Calculated properties

r²SCAN ΔSCF on HSE06 geometries predicts that a Si atom (bonded to 3 Si at 2.37 to 2.38 Å; 3.8 Å from the defect's centre; 1.7 Å into the Si0.75Ge0.25 from the interface) at a Si vacancy (charge 0; 2.0 Å into the Si0.75Ge0.25 from the interface) in a stack of SiO2 on strained Si0.75Ge0.25(001) lattice-matched in plane to Si (remark: atoms' shifts narrowly missed their lab check; one small model of the interface; the alloy is an ordered stand-in; atoms move off their sites; the frozen core made Si's shifts 12% too large in test molecules) has a Si 2p XPS peak shift towards higher binding energy from the mean peak position inside defect-free Si0.75Ge0.25 of -0.70 eV.

r²SCAN+rVV10 gives the reaction Si-O + NH3 → Si-NH2 + H-O of one molecule with one Si-O bond in amorphous HfSiO4 (at one 1.59 Å bond picked for a low product, with the attacked Si bonded to 4 O, and the leaving O to 1 Si and 1 Hf at an angle of 103° to the bond) (remark: a learned potential made the glass) a computed Γ-point band gap of the cell before the molecule is introduced of 4.76 eV, a computed E_g(Γ) of the cell in the reactant complex of 4.55 eV and a computed supercell band gap at Γ in the product state of 4.73 eV.

DFT-r2SCAN gives an Al vacancy next to a C dopant on an Al site (V_{Al}–C_{Al}) in sapphire (alumina) (charge +3, C3 symmetry, atom: the defect's C, with 3 O as neighbours) (remark: the ground state's spin is unsure) a maximum eigenvalue of the atom's 3×3 on-site Hessian block (all other atoms frozen) of 72.7 eV/Å², a middle eigenvalue of the on-site force-constant matrix with all other atoms held fixed of 72.2 eV/Å² and a smallest eigenvalue of the on-site force-constant matrix with all other atoms held fixed of 22.8 eV/Å².

r²SCAN molecular dynamics predicts that the recoil ejection of N from the surface of free monolayer of h-BN (kick 50° from the outward normal at a random open azimuth to the N atom, which has 3 N-B bonds to the surface and is outermost, 4.06 nm² cell at 0 K, one trajectory after a recoil of 21.58 eV) has an out-of-plane kinetic energy of the nitrogen atom at 49.57 fs of 1.14 eV.

HSE06 on r²SCAN geometries gives an O atom (bonded to 3 In and 1 Ga at 1.88 to 2.42 Å) in amorphous In-Ga-Zn-O (In:Ga:Zn = 5:1:3) (defect-free, quenched sample 5) (remark: such values missed their lab check; a learned potential made the glass) a ¹⁷O quadrupole coupling constant (C_Q) of 3.01 MHz.

r²SCAN on HSE06 geometries gives a Zr dopant on a Hf site next to a La dopant on a Hf site (Zr_{Hf}–La_{Hf}) in monoclinic hafnium oxide (charge +2, spin 3/2, about C1 symmetry, nucleus: O with 1 Zr at 2.10 Å, 2 Hf at 2.10 to 2.24 Å and 1 O at 2.31 Å, 8.02 Å from the atom with the most spin) (remark: in a test radical the isotropic part was over 25% off the all-electron value) a ¹⁷O hyperfine coupling (A_xx + A_yy + A_zz)/3 of -22.8 MHz and a uniaxial hyperfine constant b of the oxygen-17 nucleus (A∥ = a + 2b) of -21.2 MHz.

HSE06 on r²SCAN geometries gives a Zn atom (bonded to 4 O; 3.48 Å from the defect) at an O vacancy with one H 2.8 Å away (charge -1; as H on metal; the missing O was bonded to 2 Ga and 1 Zn; the metals nearest to the vacant site are Ga at 1.5 Å, Zn at 1.9 Å, Ga at 2.1 Å, Zn at 3.3 Å and Ga at 3.4 Å) in amorphous GaZnO_x (Ga/Zn = 1/1) (remark: such values missed their lab check; a learned potential made the glass; metals trap two of the electrons) a C_Q(⁶⁷Zn) of 24.9 MHz.

DFT-r2SCAN predicts that an O atom (neighbours Ga at 1.84 Å (which has 3 O), In at 2.09 Å (5 O), In at 2.13 Å (6 O); 3.39 Å from the defect) at an O vacancy holding one H (charge -1; as H on metal; the missing O was bonded to 2 In and 2 Ga; nearest metals In at 1.9 Å, Ga at 1.9 Å, Ga at 2.1 Å, In at 2.6 Å and Ga at 3.5 Å) in amorphous InGaO_x (In/Ga = 2/1) (remark: not checked against measurements; a learned potential made the glass; metals trap two of the electrons, and in HSE06 such forms are almost never as stable as charge +1; without the cell's charged background, about 0.2 eV higher per unit of positive charge; with the core hole its sign may differ) has an initial-state O 1s core-level shift (CLS) from the mean O binding energy in the defect-free film of -0.12 eV and a defect-induced initial-state shift in the O 1s binding energy of the same atom of -0.56 eV.

r²SCAN+rVV10 on rev-vdW-DF2 geometries gives an ordered monolayer of the thiol C10H5F17S (R-SH → RS* + H*, R = 1H,1H,2H,2H-perfluorodecyl, H* on a surface anion) on clean GaN(10-10) surface (remark: this kind of calculation missed its lab check) a SAM packing density with the lowest energy per adsorbate (2.03 vs 2.43 vs 3.04) of 2.03 molecules/nm².

rev-vdW-DF2 gives an ordered monolayer of the carboxylic acid C12H22O2 (R-COOH → RCOO* + ½ H2, R = undec-10-enyl) on clean NiAl(110) surface (4.33 molecules per nm², 1 per cell) a total number of gauche linkages in the tails of 0 per cell, an average number of bonds formed with the substrate of 2 per molecule and an average distance from the adsorbate's O to the surface Al atoms it is bonded to of 1.90 Å.

PBEsol ΔSCF on r²SCAN+rVV10 geometries predicts that an N atom (in C8H21N2Si; bonded to H, C and Si, and to Mo of the surface; one of 2 alike) of reacted SiH2(NHtBu)2 (split into C8H21N2Si (on Mo) and H (on Mo)) on bare Mo(110) surface (coverage 0.65 per nm²) (remark: not checked against measurements; other products may be lower) has a core-level N 1s binding-energy shift (relative to N bonded to H, C and Si in gaseous SiH2(NHtBu)2, after adding the adsorbate-free surface's work function) of -0.23 eV.

ωB97M-V//ωB97X-D3(BJ) predicts that the gas-phase dissociative ionization e⁻ + Cr(C2Me2)(CO)4 → Cr(C2Me2)(CO)3 + CO⁺ + 2 e⁻ (C2Me2: 2-butyne) (remark: not checked against measurements; a ground state's spin is unsure) has a thermochemical threshold E_th(0 K) of 15.81 eV.

rev-vdW-DF2 gives gaseous Eu(diglyme)(hfac)3 (from the crystal with space group P21/c, 4 formula units per primitive cell, an ordered model of a disordered crystal) a μ of 8.66 D and an average length of the Eu–O bonds of 2.444 Å.

ωB97M-V/SMD//B3LYP-D4 predicts that acid hydrolysis of the Si–N bond in the silicon nitride cluster model SiF3-NHSiH3 by H3O⁺ in aqueous solution (2 further explicit waters, etchant at 1 mol/L, associative path) (remark: this method missed its lab check; the change with temperature is unreliable; ωB97M-V's Si-N barriers are far below those from measured etch rates) has a free energy of activation ΔG_act (80 °C, max. rise from reactants or any prior minimum) of 62.2 kJ mol⁻¹, a log10 of the Eyring rate constant per bond (s⁻¹) at 80 °C and 1 M etchant of 3.7, a free energy of activation ΔG_act (160 °C, max. rise from reactants or any prior minimum) of 75.2 kJ mol⁻¹ and a log10 of the Eyring rate constant per bond (s⁻¹) at 160 °C and 1 M etchant of 3.9.

RPBE on r²SCAN geometries gives an Li atom inserted into amorphous NbN (relaxed from the largest voids, mean over sites) (remark: not checked against measurements; a learned potential made the glass) a solution energy with bulk lithium as the reference state of -0.56 eV.

r²SCAN molecular dynamics predicts that the recoil ejection of Si from the surface of reconstructed bare β-Si3N4(0001) (kick 50° from the outward normal at a random open azimuth to the Si atom, which has 3 Si-N bonds to the surface and lies 0.66 Å below the highest atom, 1.50 nm² cell at 0 K, one trajectory after a recoil of 22.33 eV) has a ΔE_pot at 6.87 fs of 4.24 eV, a ΔE_pot at 13.76 fs of 5.16 eV, a ΔE_pot at 19.99 fs of 6.27 eV, a ΔE_pot at 26.7 fs of 7.92 eV, a ΔE_pot at 34.34 fs of 9.78 eV and a ΔE_pot at 45.14 fs of 11.45 eV.